Computed values

Calculations on the sulfur-hydrogen pair (S_C–H_i) in diamond (carbon) (C3v-symmetric defect, net charge +1) with RPBE at r²SCAN's lattice yield a bond length H-S (at the defect) of 1.288 Å. With HSE06 on r²SCAN geometries, we obtain for an O atom (bonded to 3 In; to 4 In without the defect; 2.35 Å from the defect) at an O vacancy (charge +2; the missing O was bonded to 4 In; nearest metals In at 2.0 Å, In at 2.6 Å, In at 2.6 Å, In at 2.7 Å and In at 3.6 Å) in In-Ga-Zn oxide (amorphous, 4:1:1 metal atomic ratio) (remark: such values missed their lab check; a learned potential made the glass; includes a lasting rearrangement of the glass) a quadrupole coupling C_Q of ¹⁷O of 2.83 MHz. Calculations on the etch step (*Ge)(*Si)(*SiH)GeH + H2O(g) → (*Ge)(*Si)GeH(OH) + *SiH2 (H2O breaking the Ge-Si dimer bond) on (2×1)-reconstructed Si0.5Ge0.5(100) surface with each dimer atom terminated by one hydrogen atom (reacting Ge (pre-reaction bonds Ge–H 1.54, Ge–Si 2.40/2.46, Ge–Ge 2.44 Å), 2.46 Å bond broken, 1.22 nm² slab cell) with r²SCAN+rVV10 (remark: not checked against measurements; one random arrangement of the alloy) yield an adsorption energy before reaction (negative if bound) of -0.26 eV and a reaction energy (from the separated reactants to the product) of -0.08 eV. Calculations on non-polar orthorhombic (Pbcn) ZrO2 with Se on 3.12% of the anion sites (variable-cell relaxation to zero stress, Zr32O62Se2 supercell) with PBEsol (remark: not checked against measurements) yield an energy relative to the polar Pca21 phase of 67.5 meV per formula unit. With r2SCAN, we obtain for an O dangling bond (backed by one Si) near the interface of SiO2 on 3C-SiC(001) (3.6 Å into the amorphous SiO2 from interface 1, Fermi level at the VBM of 3C-SiC, against H2 molecules) (remark: one site in one model; not checked against measurements) a formation energy from the H-passivated site (charge 0) of 3.20 eV. With RPBE, we obtain for the carbon-carbon pair (C_S–C_S) in molybdenite (molybdenum(IV) sulfide) (space group P6_3/mmc, No. 194) (2H polytype, at the measured lattice, charge -2, D3h symmetry, local vibrational mode: the highest of 4, shared by the defect's C and C) a harmonic wavenumber of 686 cm-1. With r2SCAN, we obtain for Se on Ta's site at the coherent twin boundary on (112) in Ta (space group Im-3m) (after sliding sideways from the ideal structure) a Bader charge of Se (on the site nearest the fault plane) of -1.14 e, a distance from Se to its nearest atom (on the site nearest the fault plane) of 2.786 Å, a Bader charge of Se (far from the fault) of -1.12 e, a distance from Se to its nearest atom (far from the fault) of 2.871 Å and a relaxation volume (far from the fault) of -1.5 Å³. With HISS, we obtain for an N dangling bond bonded to three Ga in the HfO2/GaN(0001) interfacial region (1.1 Å into the GaN from interface 2, the N face, (000-1), of GaN against HfO2, total charge 0, reaction: N-H + H′2 → N-H′ + HH′) (remark: one path at one site in one model; not checked against measurements) a reaction energy (final less initial state) of -1.03 eV. Calculations on the reaction Si-O-H* + LaCp3 → Si-O-La(C5H5)2* + CpH (next cycle's ligand exchange; following O-H* + SiCl4 → O-SiCl3* + HCl and then O-SiCl3* + H2O → O-SiCl2(OH)* + HCl and then O-SiCl2(OH)* + H2O → O-SiCl(OH)2* + HCl and then O-SiCl(OH)2* + H2O → O-Si(OH)3* + HCl; the grafted Si is bonded to one O of the surface) on α-cristobalite SiO2(101) with 4.9 single silanols per nm² (1.63 nm² cell) with transition-state theory on rev-vdW-DF2//r²SCAN+rVV10 (remark: r2SCAN+rVV10 missed its lab check on barriers; the products lie above the transition state) yield a log10 of the rate constant of crossing the barrier in s⁻¹ (from the adsorbed state, 100 °C) of 7.4, a log10 of the rate constant of crossing the barrier in s⁻¹ (from the adsorbed state, 200 °C) of 8.6, a log10 of the rate constant of crossing the barrier in s⁻¹ (from the adsorbed state, 300 °C) of 9.4 and a log10 of the rate constant of crossing the barrier in s⁻¹ (from the adsorbed state, 400 °C) of 10.0. With rev-vdW-DF2, we obtain for a parallel bilayer of WSi2N4 in AbBcBbA AbBcBbA stacking (biaxial strain of -4%, stacking sequence read from the bottom up, capital letters denote anions) (remark: not checked against measurements) an energy relative to AbBcBbA BcCaCcB stacking of 44.91 meV per unit cell and an interlayer spacing between the facing atomic planes of 3.388 Å. With ωB97M-V/SMD//B3LYP-D4, we obtain for the first transition state in the aqueous cleavage of the Si-C bond of SiF3-CH2F (a cluster model of a low-k film, as made or after a plasma) by HF (3 further explicit waters, etchant at 1 mol/L, associative path; at this point: Si-F forms, Si-O forms and H transfer) a Si-C Wiberg bond order (bond to the leaving group) of 0.75, an intrinsic atomic orbital charge on the central Si of 1.90 e and an intrinsic atomic orbital charge on the leaving C of -0.36 e. With HSE06, we obtain for Ni on Si's site in diamond cubic Si (space group Fd-3m) (charge -1, 1 unpaired electron) (remark: rough, as its electronic state depends on the k-points) a distance from Ni to Si (the 3 nearest Si) of 2.24 Å, a stretching force constant between Ni and Si (the 3 nearest Si) of 6.7 eV/Å², a distance from Ni to Si (the 4th nearest Si) of 2.24 Å and a stretching force constant between Ni and Si (the 4th nearest Si) of 7.5 eV/Å². Calculations on the reaction Zr* + 4 F* + DME(g) → Zr vacancy + ZrF4(DME)(g) (DME = 1,2-dimethoxyethane) at a top Zr atom (originally bonded to 6 F) on β-ZrF4 (100) facet (in-plane supercell area: 1.54 nm2) with r²SCAN+rVV10 (remark: not checked against measurements) yield an overall reaction energy per atom removed of 2.02 eV. Calculations on the beryllium-gallium pair (Be_Si–Ga_Si) in 4H-silicon carbide (4H polytype, charge 0, spin 1/2, on the hexagonal site of Si and the hexagonal site of Si, about C1 symmetry, nucleus: C with 4 Si at 1.87 to 1.91 Å, 3.06 Å from the atom with the most spin) with r²SCAN on HSE06 geometries (remark: not fully relaxed; probably depends on the cell's size; in a test radical the isotropic part was over 25% off the all-electron value) yield an isotropic ¹³C hyperfine coupling a of 9.79 MHz and an axial ¹³C hyperfine coupling b (A∥ = a + 2b) of 5.62 MHz. With HSE06, we obtain for Si on Al's site near the interface of amorphous Al2O3 on amorphous SiO2 (0.1 Å into the amorphous Al2O3 from interface 2, at a site bonded to 4 O) (remark: one site in one model) a net spin moment (charge state +1) of 0.00 μB, a length of the Si atom's shortest bond, to O (charge state +1) of 1.570 Å and an intrinsic atomic orbital (IAO) charge of the Si atom (charge state +1) of 1.80 e. Calculations on the aqueous cleavage of the Zn-O bond of Zn(OH)(H2O)2-OGa(OH)2(H2O) (a cluster model of an oxide of In, Ga, Zn or Sn, such as IGZO or ITO) by water (hydrolyzed in pure water, 3 more waters included explicitly) with ωB97M-V/SMD//B3LYP-D4 (remark: this method missed its lab check; includes the metal's uptake of water; the metal may hold too few waters; forms with a further bridge, which can be much lower, were left out) yield a Gibbs energy of the product complex relative to the separated reactants (25 °C) of 4.5 kJ/mol.